With r²SCAN, we obtain for ScOsGe in No. 189 a plasma energy ħω_p of 2.5 eV, a square root of the mean-square Fermi velocity of 0.43 ×10⁶ m/s, a sum of the spin-up and spin-down DOS at the Fermi energy of 0.22 per eV per atom, an electron-phonon interaction constant λel-ph of 0.35, a transport e-ph coupling strength (λtr) of 0.55 and a phonon energy ħω where cumulative λtr(ω) reaches λtr/2 of 15 meV.
With PBEsol + SOC, we obtain for PaPt3 in P63/mmc a plasma energy ħω_p of 3.1 eV, a square root of the mean-square Fermi velocity of 0.36 ×10⁶ m/s, an electron–phonon coupling-weighted log-average phonon energy ħω_log of 10 meV, an Allen–Dynes root-mean-square phonon frequency ω2 of 12 meV, an Eliashberg function moment 2∫ω α²F(ω) dω of 39 meV² and a phonon energy at which the cumulative electron-phonon coupling λ(ω) reaches half its total of 9.9 meV.